4H-SiC, substitutional aluminum on the silicon site neighboring substitutional phosphorus on the silicon site, 4H polytype, charge 0, C1 symmetry, atom: the defect's P, with 4 C as neighbours by PBEsol at r2SCAN's lattice → Einstein frequency along the stiffest axis (all other atoms fixed) 534 cm^-1